First-principles data

one F atom replacing one O atom in amorphous In-Ga oxide (In:Ga atomic ratio 1:1), oxygen position formerly bound to gallium at 1.89, 1.92 and 2.20 Å and indium at 2.16 Å, Fermi level at the bottom of the conduction band, relative to half a molecule each of F<sub>2</sub> and O<sub>2</sub>
functional: HISS
remark: a learned potential made the glass; not checked against measurements; one site in one model
formation energy in charge state +1: -0.60 eV

gas-phase dissociation MoCp2(NH2) → MoCp2 + NH2
functional: r²SCAN-D4//ωB97X-D3(BJ)
remark: not checked against measurements
bond dissociation energy D_0: 2.30 eV

Re [P63/mmc], W migration by the vacancy mechanism, on Re's site, paired with a vacancy of Re
functional: PBEsol on r²SCAN geometries
remark: not checked against measurements
3D migration barrier: 1.77 eV
E<sub>saddle</sub>,max (solute hops) − E<sub>min</sub> (solute–vacancy pair): 1.14 eV
solute–vacancy binding energy (positive = attractive): 0.11 eV

bare Ru(0001) surface, (2,4-dimethylpentadienyl)(ethylcyclopentadienyl)ruthenium adsorbed on a full inhibitor layer of pyridine (bound by pyridine → pyridine*; 2.5 per nm²), surface cell area 1.57 nm²
functional: rev-vdW-DF2//r²SCAN+rVV10
remark: not checked against measurements
adsorption energy for molecular (undissociated) adsorption, negative if favourable: -0.75 eV

bare Mo(110) surface, reaction MoCl5 → MoCl4* + Cl* at a full inhibitor layer of aniline (bound by aniline → C6H6N* + ½ H2; 2.6 per nm²), surface cell area 1.54 nm²
functional: optB88-vdW//r²SCAN+rVV10
remark: not checked against measurements; the inhibitors move aside, over an unknown barrier
ΔE, separated reactants → adsorbed products: -1.91 eV

the aqueous reaction HF + Ge(OH)(SiH3)3 → GeF(OH)(SiH3)2 + SiH4, undissociated molecules at 1 mol/L in pure water, no explicit solvent
functional: r²SCAN-D4/SMD//B3LYP-D4
remark: checked against only a few measurements; the continuum hydrates HF too weakly
free-energy change ΔG from reactants to products at 25 °C: -54.2 kJ/mol

cubic strontium titanate, tungsten at the titanium position (W<sub>Ti</sub>)
functional: DD-RSH-CAM
remark: a charge may not be stable
luminescence band width at 300 K for capture of a hole by the defect with charge +1: 0.78 eV

the gas-phase reaction SiMe3(NHtBu) → SiMe3(NH2) + Me2C=CH2
functional: ωB97M-V//PBE0-D3(BJ)
remark: not checked against measurements
ΔH‡ (298 K), one step: 293.4 kJ/mol
ΔG‡ (298 K, 1 bar), one step: 293 kJ/mol
ΔG‡ (500 K, 1 bar), one step: 293 kJ/mol
ΔG‡ (700 K, 1 bar), one step: 293 kJ/mol

bare anatase TiO<sub>2</sub>(101) slab, ordered monolayer of the phosphonic acid C11H25O3P (R-PO(OH)2 → RPO3H* + H*, R = undecyl, H* on a surface anion), molecular coverage 2.58 nm⁻², 1 per periodic cell
functional: rev-vdW-DF2
remark: this kind of calculation missed its lab check; such tilts were far too large
chain tilt with respect to the substrate normal: 64 degrees

a-InZnO (In:Zn = 2:1), Zn atom (neighbours O at 1.97, 1.97, 1.98, 2.17 and 2.27 Å; nearest metal Zn at 2.99 Å; 2.39 Å from the defect) at interstitial H (charge 0; as H on metal; nearest metals Zn at 1.7 Å, Zn at 2.4 Å, In at 2.8 Å, In at 3.1 Å and Zn at 3.2 Å)
functional: LAK on r²SCAN geometries
remark: a learned potential made the glass; the structure isn't a minimum in HSE06; the isotropic part lacks core polarization; this form is never the stable one in HSE06
A<sub>iso</sub>(⁶⁷Zn): -12.6 MHz
principal ⁶⁷Zn HFCC (smallest in magnitude): -11.6 MHz
⁶⁷Zn hyperfine principal value (intermediate in magnitude): -12.9 MHz
⁶⁷Zn hyperfine coupling A<sub>zz</sub> (largest-magnitude principal value): -13.2 MHz

gas-phase reaction SnCl3(OEt) → SnCl3 + OEt
functional: a collision-limit estimate on ωB97M-V//PBE0-D3(BJ)
remark: not checked against measurements
common logarithm of an upper bound on the high-pressure-limit rate constant in s⁻¹ at 200 °C: -13.2
common logarithm of an upper bound on the high-pressure-limit rate constant in s⁻¹ at 300 °C: -7.5
common logarithm of an upper bound on the high-pressure-limit rate constant in s⁻¹ at 400 °C: -3.4

dissociative electron ionisation of an isolated MoF<sub>2</sub>(NH<sub>2</sub>) molecule into MoF<sub>2</sub>⁺, neutral NH<sub>2</sub> and 2 outgoing electrons
functional: r²SCAN-D4//ωB97X-D3(BJ)
remark: not checked against measurements
E<sub>th</sub> (thermochemical, 0 K): 12.55 eV

Nb5Pd4P4 [I4/m], r2SCAN structure
functional: PBEsol
product of bulk resistivity and electron mean free path for current along a, with constant mean free path: 23.8 ×10⁻¹⁶ Ω m²
c-axis ρ₀λ figure of merit in the constant-mean-free-path approximation: 21.0 ×10⁻¹⁶ Ω m²
ρ·λ (constant-MFP model, with ρ taken as 3/Tr σ): 22.8 ×10⁻¹⁶ Ω m²

Al_3/θ-TaN(0001):NH (1 ML, on the next N sites), lowest-energy isomer identified, without surface reaction
functional: RPBE
remark: the same calculation in r2SCAN+rVV10 missed its lab check; an idealized termination
energy gain per atom on clustering of isolated adatoms (positive if clustering is favorable): -0.36 eV
energy to remove one atom from the cluster as an isolated adatom: -0.41 eV
E/atom above the bulk metal: 0.55 eV
binding energy per atom relative to free atoms (positive = bound): 2.60 eV

baddeleyite-type hafnium oxide, nickel at the hafnium position (Ni<sub>Hf</sub>), charge +1, spin 1/2, about C1 symmetry, nucleus: Ni with 6 O at 1.84 to 2.06 Å, part of the defect, 1.95 Å from the atom with the most spin
functional: DD-PBE0 on HSE06 geometries
remark: a lower, rearranged state exists; the ground state is unsure
net unpaired spin inside the atomic Voronoi polyhedron: -0.036 electrons

amorphous SiO<sub>2</sub> surface with an OH density of 4.1 nm⁻², reaction O-H* + Mo(NtBu)2(NMe2)2 → O-Mo(NtBu)2(NMe2)* + HNMe2 (Mo(NtBu)2(NMe2)2 = bis(tert-butylimido)bis(dimethylamido)molybdenum) at a full inhibitor layer of acetic acid (bound by AcOH + OH* → C2H3O2* + H2O; 3.4 per nm²), surface cell area 1.45 nm²
functional: HSE06-D3(BJ)//r²SCAN+rVV10
remark: not checked against measurements; one patch of a glass that a learned potential made; the separated products may be too high; the slab has a lower form
reaction energy from the separated reactants to the separated products: -0.19 eV